Calculated properties

Ca2Pd4SnGeSi2 [P4mm], 2 + 2 superlattice by DFT-r2SCAN → calculated band gap E_g 0.0 eV
CuNiLaNaAs2 [P-6m2], m/n superlattice, m = 2, n = 2 by DFT-PBEsol → cell volume per atom 20 Å³ per atom
Al2MgSe4 [P-42m] by DFT-PBEsol → effective mass of electrons 0.21 m₀
TiZrHf2C2Si2 [P1], m/n superlattice, m = 2, n = 2 by SevenNet-l3i5 (machine-learned potential) → formation energy from the elements -0.8 eV per atom
chalcopyrite MgSiSb2 by DFT (LDA) → directional harmonic mean hole mass ⟨1/m_h*⟩⁻¹ 0.148 m₀
Al3Zr2 [Fdd2] by DFT-PBEsol → DOS near E_F (about ±0.4 eV) 0.592 states/eV per atom
Co2ZrSiGe [Cmme], 2 + 2 superlattice by DFT-r2SCAN → mean interatomic distance between germanium and its 5 nearest neighbouring atoms 2.301 Å
CuCo4Ta [F-43m] by DFT-PBEsol → reflectance at 589 nm 59.62 %, real refractive index (589 nm) 3.048, real refractive index (193 nm) 1.044
TiRh3 [Pm-3m] by DFT (LDA) (remark: doubtful: it includes the strain energy of another functional's geometry) → formation energy from the elements -0.6 eV per atom
HfTi2CrC2N2 [Cm], m/n superlattice, m = 4, n = 4 by DFT-PBEsol → total magnetic moment per atom 0.2 μ_B/atom
AgRhW2 [P4/mmm] by rVV10 → DOS near E_F (about ±0.4 eV) 0.845 states/eV per atom
AuSrSi [P-6m2] by DFT-r2SCAN → cell volume per atom 25 Å³ per atom